Rb5I4Br [Immm] | r2SCAN+rVV10 | electrons per atom (filled shells, Rb 4p): 6.0 | band centre from the valence band top (filled shells, Rb 4p): -9.36 eV | electrons per atom (filled shells, I 5p): 5.8 | band centre from the valence band top (filled shells, I 5p): -0.45 eV | electrons per atom (filled shells, Br 4p): 5.8 | band centre from the valence band top (filled shells, Br 4p): -0.88 eV
Pt$_4$Cu$_2$Ga [P1] | DFT (r2SCAN) | electrons per atom (filled shells, Ga 4p): 2.3 | band centre from the Fermi level (filled shells, Ga 4p): -4.83 eV